Computed values

* gas-phase dissociative electron attachment e⁻ + SnMe(NH2)3 → Sn(NH2)3⁻ + CH3: ωB97M-V//ωB97X-D3(BJ) (remark: not checked against measurements) thermochemical threshold energy at 0 K 0.81 eV
* gas-phase dissociative electron attachment e⁻ + MoO2(NMe2) → MoO(NMe2)⁻ + O: B2GP-PLYP-D3(BJ)//ωB97X-D3(BJ) (remark: not checked against measurements; spin-contaminated) thermochemical threshold energy at 0 K 6.16 eV
* gas-phase reaction e + CH<sub>2</sub>Br → CH<sub>2</sub> + Br⁺ + 2e: PBE0-D3(BJ)//ωB97X-D3(BJ) (remark: not checked against measurements) thermochemical threshold energy at 0 K 15.21 eV
* gas-phase dissociative attachment (e + As(SH)<sub>3</sub> → SH + As(SH)<sub>2</sub>⁻): PBE0-D3(BJ)//ωB97X-D3(BJ) (remark: not checked against measurements) thermochemical threshold energy at 0 K 0.77 eV
* dissociative electron capture by gaseous CH<sub>2</sub>FBr to give CHFBr⁻ and atomic hydrogen: B2GP-PLYP-D3(BJ)//ωB97X-D3(BJ) (remark: not checked against measurements) thermochemical threshold energy at 0 K 2.86 eV
* gas-phase dissociative ionization e⁻ + GaH2(OMe) → GaH2 + OCH3⁺ (rearranged) + 2 e⁻: r2SCAN-D4//ωB97X-D3(BJ) (remark: not checked against measurements) thermochemical threshold energy at 0 K 11.24 eV
* gas-phase dissociative electron attachment e⁻ + IMe → C4H5N2 (SMILES C[N+]1=[C-][N]C=C1) + CH3⁻, parent molecule: 1,3-dimethylimidazol-2-ylidene: CCSD(T)//ωB97X-D3(BJ) (remark: not checked against measurements) thermochemical threshold energy at 0 K 3.19 eV
* dissociation of an isolated NH<sub>2</sub>I molecule into NHI and H⁻ upon capture of a free electron: r2SCAN-D4//ωB97X-D3(BJ) (remark: not checked against measurements) thermochemical threshold energy at 0 K 3.11 eV
* gas-phase reaction e + AlBrI → AlI + Br⁺ + 2e: r2SCAN-D4//ωB97X-D3(BJ) (remark: not checked against measurements) thermochemical threshold energy at 0 K 14.58 eV
* gas-phase ion-pair formation e⁻ + IrMeCl → IrCl⁻ + CH3⁺ + e⁻: CCSD(T)//ωB97X-D3(BJ) (remark: not checked against measurements; a ground state's spin is unsure) thermochemical threshold energy at 0 K 10.50 eV
* gas-phase dissociative electron attachment e⁻ + MoMeCl2 → MoCl2 + CH3⁻: PBE0-D3(BJ)//ωB97X-D3(BJ) (remark: not checked against measurements) thermochemical threshold energy at 0 K 2.53 eV
* the gas-phase dissociative ionization e⁻ + Sn(NMe2) → Sn + NMe2⁺ + 2 e⁻: B2GP-PLYP-D3(BJ)//ωB97X-D3(BJ) (remark: not checked against measurements; an atom's spin-orbit lowering may be too small; a ground state's spin is unsure; the ion is taken intact, though it has a lower isomer) thermochemical threshold energy at 0 K 11.42 eV